Crystal; Theory; Remark; Result
interface between a-Mg₀.₉La₀.₁O₁.₀₅ and Ge; dielectric-dependent PBE0; "a learned potential made the glass; this method failed its lab check"; theoretical energy gap of the insulator 5.617 eV
AlP(100) [F4̄3m]/ZnS(100) [F4̄3m] heterojunction, coincidence cell 2; r2SCAN+rVV10 with dielectric-dependent hybrid r2SCAN band edges; -; VBM of AlP relative to ZnS 0.45 eV
Cu(111) on BaO-ended BaZrO3(001) (cubic perovskite structure); r2SCAN+rVV10; -; interfacial separation 2.56 Å
VB₂(101̄1) [P6/mmm] on a CuGaS₂(101) [I4̄2d] substrate; r2SCAN+rVV10; -; "shortest distance across the interface 1.82 Å; interfacial dipole energy -0.17 eV"
interface between CoSn₂ and 6H-SiC(0001); r2SCAN; -; specific interfacial energy 1.27 J/m²
Nb3Au on Ga2AsP(110); r2SCAN with HSE06 band edges; this method failed its lab check; "n-type barrier height 0.92 eV; p-type barrier height 0.88 eV"
largely disordered Sr/a-ZrO₂ interface, with 4.5 O/nm² at the interface; r2SCAN; "a learned potential made the glass; this method failed its lab check"; effective workfunction Φ_eff 3.456 eV
interface between ZrAl₃ and GaN(0001̄); r2SCAN with HSE06 band edges; this method failed its lab check; "n-type barrier height 0.40 eV; p-type barrier height 2.76 eV"
PbS(100) [Fm3̄m] on a Ca₄As₂O(001) [I4/mmm] substrate; r2SCAN+rVV10; -; "ideal work of separation (W_sep) 0.67 J/m²; shortest distance across the interface 2.78 Å; interfacial dipole energy 0.66 eV"
AlP(110) [F4̄3m]/Ga₂AsP(112) [P4̄m2] [zincblende (110)] heterojunction, coincidence cell 2; r2SCAN+rVV10 with HSE06 band edges; not checked against measurements; "VBM of AlP relative to Ga₂AsP -1.02 eV; CBM of AlP relative to Ga₂AsP -0.52 eV"
ZnAl₂Te₄(100) [I4̄] on an In₄Se₃(010) [Pnnm] substrate; r2SCAN+rVV10; -; "ideal work of separation (W_sep) 0.11 J/m²; shortest distance across the interface 3.16 Å; interfacial dipole energy -0.84 eV"
I4/mmm MoSi2(001) on C2/c SrSiO3(11-1); r2SCAN+rVV10 with HSE06 band edges; this method failed a lab check: a barrier's change between two metals on one substrate; "n-type barrier height 1.55 eV; p-type barrier height 4.90 eV"
HgCdTe₂(100) [P4̄m2] [zincblende (110)]/Ag₂SiO₃(010) [P2₁2₁2₁] heterojunction; r2SCAN+rVV10 with HSE06 band edges; -; "VBM of HgCdTe₂ relative to Ag₂SiO₃ 1.00 eV; CBM of HgCdTe₂ relative to Ag₂SiO₃ -0.59 eV"
Pt(001) on NaCl(001) (rock salt structure); r2SCAN+rVV10 with HSE06 band edges; -; n-type barrier height 3.44 eV
AuSn/a-Al₂O₃ interface; r2SCAN; a learned potential made the glass; "vacuum work function of the electrode cleaved from the insulator 4.323 eV; unrelaxed W_sep 0.486 J/m²"
β-Al₀.₅In₀.₂₅Ga₁.₂₅O₃/β-AlIn₀.₂₅Ga₀.₇₅O₃ heterojunction on a (2̄01) β-Ga₂O₃ substrate; a dielectric-dependent hybrid + spin-orbit coupling; this method failed a lab check: barrier for holes; VBM of β-Al₀.₅In₀.₂₅Ga₁.₂₅O₃ relative to β-AlIn₀.₂₅Ga₀.₇₅O₃ 0.212 eV